{"formula": "Sb3O2S3", "sg": "I4/mmm", "xc": "r2SCAN+rVV10", "density ρ [g/cm³]": 5.41, "formation energy with respect to competing phases [meV atom⁻¹]": 110, "cohesive energy [eV/atom]": 3.59}
{"formula": "Nb4 O32 P8 Pb1 Rb3", "sg": "Cm", "xc": "HSE06", "atomic volume [Å³ per atom]": 16.1}
{"formula": "Hf1 O4 Sr2", "sg": "Pbam", "xc": "HSE06", "ΔHf [eV/atom]": -3.22}
{"formula": "AlB2-type BeB2", "xc": "r2SCAN", "computed band gap Eg [eV]": 0.00}
{"formula": "Ga2 S2 Te1", "sg": "I41md", "case": "start: r²SCAN", "xc": "G0W0@r2SCAN", "minimum over k of Ec(k) − Ev(k) in r2SCAN-based G0W0 [eV]": 3.65, "energy difference between the lowest direct and fundamental quasiparticle gaps (G₀W₀, r²SCAN starting point) [eV]": 0.12}
{"formula": "Ag13 Ga5", "sg": "Pm", "xc": "r2SCAN+rVV10", "ΔHf [eV/atom]": -0.02}
{"formula": "Mn2 O7 P1 V1", "sg": "Cm", "xc": "r2SCAN+U", "density ρ [g/cm³]": 3.81, "formation energy with respect to competing phases [meV atom⁻¹]": -12}
{"formula": "V2GaC MAX phase", "case": "(10-10)-oriented surface", "xc": "RPBE", "CO adsorption energy (RPBE) [eV]": -1.19}
{"formula": "ZrZn2In", "sg": "P4/mmm", "case": "(111) surface", "xc": "RPBE", "remark": "on (111), N next to Zr, H to Zn and Zr", "RPBE activation energy for NH3 dissociation from the gas phase [eV]": 0.30, "RPBE activation energy for NH3* dissociation [eV]": 1.04, "transition-state energy ETS for dissociative adsorption of NH3 with the RPBE functional [eV]": 0.299}
{"formula": "Cl1 Cu2 Se1", "sg": "I-42d", "xc": "HSE06", "computed band gap Eg [eV]": 0.00}
{"formula": "In1 Na1 Sn2", "sg": "P212121", "xc": "r2SCAN", "ΔHf [eV/atom]": -0.22}
{"formula": "Hf4N5", "sg": "I4/m", "xc": "r2SCAN", "difference in adsorption energies (H minus Cl) at the r²SCAN level [eV]": 2.08}